HSE06 gives F on O's site next to interstitial H in HfO2 in Pca21 (charge -1, spin 1/2, on the O site with 3 Hf at a mean 2.10 Å, about C1 symmetry, nucleus: Hf with 6 O at 2.10 to 2.41 Å, 1 F at 2.13 Å and 1 H at 2.19 Å, 3.52 Å from the atom with the most spin) (remark: this charge is never the stable one; the electron may be partly the host's own) a net spin on the atom (in its Voronoi cell) of 0.178 electrons, a net s spin on the atom (in its PAW sphere) of 0.003 electrons, a net p spin on the atom (in its PAW sphere) of 0.004 electrons and a net d spin on the atom (in its PAW sphere) of 0.143 electrons.
DD-PBE0 on HSE06 geometries predicts that Ni on Si's site in 3C-SiC in F-43m (3C polytype, charge +1, spin 1/2, about C3v symmetry, nucleus: Si with 4 C at 1.87 to 1.89 Å, 3.13 Å from the atom with the most spin, mean of 3 alike) has a net spin on the atom (in its Voronoi cell) of 0.013 electrons.